DFT results

HSE06 run on interstitial O near the interface of HfO2/SiO2 on Si(001), 0.1 Å into the amorphous SiO2 from interface 2, the first interface of SiO2 with HfO2, bonded to 1 Hf + 1 O + 1 Si at charge 0, bonded to 1 Hf + 1 Si at charge -2 (remark: one site in one model; one charge is only metastable; the defect moves or rebonds away from this site; its depth differs with its charge; this method missed its lab check) finished: (0/-2) charge transition level above the Si VBM = -1.49 eV, trap level depth Ec − Et for the 0/-2 transition, relative to Ec of silicon = 2.61 eV, 0/-2 CTL referenced to the VBM of amorphous SiO2 = 2.02 eV, thermodynamic transition level (0/-2), energy below the conduction band minimum of amorphous SiO2 = 5.45 eV, 0/-2 CTL referenced to the VBM of amorphous HfO2 = 1.71 eV, thermodynamic transition level (0/-2), energy below the conduction band minimum of amorphous HfO2 = 3.85 eV